orthorhombic Cr-Co compound CrCo3 (space group Pmmn)
functional: GGA-PBEsol
remark: doubtful
ρ_calc: 9.324 g/cc
average distance from each atom to its closest neighbor: 2.405 Å
unit-cell parameter a: 3.901 Å
b: 4.908 Å
length of lattice vector c: 4.257 Å
mean distance d_avg of the 12 nearest atoms from the Co site: 2.433 Å

orthorhombic molybdenum tungsten oxide MoWO5 (space group Amm2)
functional: r2SCAN meta-GGA
cell volume per atom: 13 Å³ per atom

tetragonal lithium cadmium gallium telluride LiCd2GaTe4 (space group I-42m), on the lattice of LiCd2InTe4
functional: GGA-PBEsol
bulk modulus K: 28 GPa

rhombohedral potassium palladium bromide K2PdBr6 (space group R-3)
functional: rev-vdW-DF2
cell volume per atom: 30 Å³ per atom